First-principles data

| Compound | Symmetry | Case | Functional | Remark | Result | measured |
|---|---|---|---|---|---|---|
| rutile TiO2 | P42/mnm | (100) surface, 11.5 Å film | DFT (PBE) | - | electron affinity χ 5.66 eV | TiO2 (rutile, P42/mnm): electron affinity 4 eV (single crystal, derived from Au barrier height, assuming effective mass 9 m0, Au Schottky barrier) |
| Pb3ZrHfSnO9 | Pm | - | DFT (PBE) | doubtful: it includes the strain energy of another functional's geometry | mixing energy relative to Pb$_{3}$ZrSn$_{2}$O$_{9}$ and Pb$_{3}$ZrHf$_{2}$O$_{9}$ in the Amm2 structure -4.490 meV atom⁻¹ | - |
| TaW$_{2}$Si$_{6}$ | C2/m | - | r²SCAN+SOC | doubtful: it includes the strain energy of another functional's geometry | formation energy -0.32 eV/atom | - |
| AlB2-type titanium diboride | - | (11$\bar{2}$0)-oriented surface, film thickness 6.0 Å | PET-OMAD-S (machine-learned potential) | - | specific surface energy 4.06 J m-2 | - |
| Y2CoGa8 | P4/mmm | - | DFT (PBE) | - | density of electronic states g(E) within roughly 0.4 eV on either side of the Fermi level 0.359 states/eV per atom | - |
| TaMo$_{3}$N$_{4}$ | - | (10$\bar{1}$0)-cut slab, ≈7-Å-thick layer | r²SCAN+D3(BJ)+SOC | - | theoretical bandgap energy 0.00 eV | - |
| α-silicon nitride | P31c | Bi substituting for Si ($\mathrm{Bi_{Si}}$) (site 2 of 2), 1 in every 12 substituted | PET-OMat-S (machine-learned potential) | - | substitutional energy 7.85 eV | - |
| MoReS$_{2}$Te$_{2}$ | Imm2 | Sb substituting for Re ($\mathrm{Sb_{Re}}$), 1 in every 4 substituted | revTPSS | doubtful: it includes the strain energy of another functional's geometry | substitutional energy 1.94 eV | - |
| HfTa$_{2}$C$_{3}$ | P$\bar{3}$m1 | - | DFT (PBE) | - | mean atomic volume 11.4 Å^3/atom | - |
| cubic Laves phase MgZn$_{2}$ | - | Sc substituting for Mg ($\mathrm{Sc_{Mg}}$), 1 in every 8 substituted | revPBE | - | substitutional energy -0.82 eV | - |
| 2H-molybdenum diselenide | - | Sb substituting for Mo ($\mathrm{Sb_{Mo}}$), 1 in every 8 substituted | TPSS | doubtful: it includes the strain energy of another functional's geometry | substitutional energy 4.51 eV | - |
| ordered HgS$_{0.5}$Se$_{0.5}$ | P6$_{3}$mc | (10$\bar{1}$0)-oriented surface, film thickness 7.5 Å | HSE06 hybrid DFT | - | theoretical minimum vertical band gap 1.115 eV | - |
| LaThZn | Ima2 | - | PET-MAD-S 1.6 (machine-learned potential) | doubtful: it relaxed to a cell whose proportions differ from the given one's by over 8% | Hill shear modulus 14.89 GPa; Young's modulus (Voigt–Reuss–Hill average) 40.37 GPa; highest zone-center phonon frequency of the computed cell 136.4 cm-1; Poisson's ratio (Voigt–Reuss–Hill average) 0.356; longitudinal sound velocity v$_{l}$ (polycrystalline) 2.767 km s⁻¹; isotropic aggregate V$_{S}$ 1.310 km s⁻¹ | - |
| ordered Ba$_{0.75}$Sr$_{0.25}$S | Pm$\bar{3}$m | - | r2SCAN meta-GGA | - | mean atomic volume 32.1 Å^3/atom | - |
| CrB-type CaSi | Cmcm | (001) surface, 9.7 Å film | DFT (PBEsol) | doubtful | density of electronic states g(E) within roughly 0.2 eV on either side of the Fermi level 0.250 states/eV per atom | - |
| Li2ZnGeO4 | C2/m | - | DFT (PBEsol) | - | bulk modulus 120 GPa | - |
| Mo$_{3}$GeSi$_{5}$ | Fmm2 | neutral Si vacancy ($\mathrm{V_{Si}}$) (next to 3 Ge, 5 Mo and 2 Si), 27-atom cell, chemical potentials of the pure elements | DFT (PBEsol) | - | E$_{f}$ 2.94 eV | - |
| graphite (carbon) | P6$_{3}$/mmc | neutral interstitial Li ($\mathrm{Li_{i}}$), 48 atoms/cell | r²SCAN+rVV10 | - | theoretical gap between the highest occupied and lowest unoccupied levels 0.000 eV | - |
| ordered Sn$_{0.75}$Ge$_{0.25}$O$_{2}$ | Pmm2 | - | HSE06@PBE | - | theoretical maximum gap around the Fermi energy 2.246 eV; theoretical gap between the highest occupied and lowest unoccupied levels 2.246 eV | - |
| Li$_{3}$LaCSe | P3m1 | (11$\bar{2}$0)-oriented surface, film thickness 4.0 Å | AM05 | - | ionisation energy 2.62 eV | - |
| gallium telluride | - | free-standing 2D crystal | r2SCAN meta-GGA | - | unit-cell parameter a 4.093 Å; cell length b 7.078 Å; mean nearest-neighbour (NN) spacing 2.553 Å; geometric thickness (center to center of the outermost atoms) 4.941 Å; mean nearest-neighbour (NN) distance of gallium for a coordination number of 4 2.613 Å | - |
| NaHg | Cmcm | - | DFT (PBE) | - | formation energy -0.26 eV/atom | formation enthalpy -42.6 kJ/mol (298 K) |
| HfZr$_{2}$N$_{3}$ | P$\bar{3}$m1 | neutral N vacancy ($\mathrm{V_{N}}$) (site 2 of 4), 36-atom cell, chemical potentials of the pure elements | DFT (PBE) | - | E$_{f}$ 3.17 eV | - |
| NbMoS$_{3}$Se | - | Cl substituting for S ($\mathrm{Cl_{S}}$) (site 1 of 3) in a sheet, dopant: Cl, 8.33% | GFN1-xTB (tight binding) | doubtful: the average over energy may be far from the value at the Fermi level itself, and can even change the other way | density of electronic states g(E) within roughly 0.4 eV on either side of the Fermi level 0.527 states/eV per atom | - |